{"compound": "hydroxylated m-HfO2(-111) with terminal and bridging OH coverages of 2.3 and 2.3 nm⁻²", "system": "O atom (in HHfI2O; bonded to H and Hf, and to Hf of the surface) of the adsorbed product of the step O-HfI3* + H2O → O-HfI2(OH)* + HI (earlier: HfI4 binds at O-H and loses I as HI), adsorbate coverage of 0.76 per nm²", "method": "r²SCAN on r²SCAN+rVV10 geometries", "remark": "the product may have lower forms", "Bader atomic charge q(O) in the electronic ground state [e]": -1.28, "Bader charge of O with the core hole (hole charge included) [e]": -0.82, "number of electrons gained by the adsorbate on core-hole formation from Bader analysis, which overestimates the charge transfer": 0.22}
{"compound": "(101) surface of α-cristobalite SiO2 bearing 2.4 trimethylsiloxy and 2.4 OH groups per square nanometer", "system": "O atom (in C2HF3O2; bonded to C, and to Si of the surface) of reacted CF3COOH (turned into C3H4F3O2 (with CH3 from the slab, on Si)), adsorbate coverage of 0.61 per nm²", "method": "r²SCAN on r²SCAN+rVV10 geometries", "remark": "one of several forms of this termination; other products may be lower", "Bader atomic charge q(O) in the electronic ground state [e]": -1.39, "Bader charge of O with the core hole (hole charge included) [e]": -0.79, "number of electrons gained by the adsorbate on core-hole formation from Bader analysis, which overestimates the charge transfer": 0.32}
{"compound": "bare α-Al2O3(0001)", "system": "surface O atom (bonded to 4 Al; 0.1 Å below the adsorbate-free surface's top heavy atom) beside the adsorbed product of the step MoCl5 → MoCl4* + Cl*, coverage 0.73 per nm²", "method": "r²SCAN on r²SCAN+rVV10 geometries", "remark": "the product may have lower forms", "Bader atomic charge q(O) in the electronic ground state [e]": -1.69, "Bader charge of O with the core hole (hole charge included) [e]": -0.97}